Sr2CAs2ClBr [Cm], -1.5% uniaxial strain along [010]
functional: DFT-HSE06
first-shell C bond distance (max.): 1.749 Å
average transverse strain: 0.512 %

Si3CSn2 [Imm2, #44], biaxially strained by -1.5% in the (100) plane
functional: DFT-r2SCAN
first-shell C bond distance (max.): 2.274 Å
relative change in the (100) interplanar spacing: 1.023 %